First-principles data

beta-Si3N4 [P63/m], N on Si's site, charge 0, spin 1/2, about C1 symmetry, nucleus: N with 2 Si at 1.64 Å, 2.31 Å from the atom with the most spin by PBEsol on HSE06 geometries => isotropic part of the nitrogen-14 hyperfine tensor 39.9 MHz, axial part b of the ¹⁴N hyperfine interaction (A∥ = a$_{iso}$ + 2b) 8.29 MHz, ¹⁴N NQCC -1.42 MHz, N↑ − N↓ in the atom's Voronoi cell 0.185 electrons